First-principles data

1. monoclinic hafnia, Ti in an interstitial position, spin magnetic moments of 0 and 1 μB in charge states +4 and +3, respectively: DD-r²SCAN (remark: such values missed their lab check) emission FWHM at 0 K for electron capture in charge state +4 0.51 eV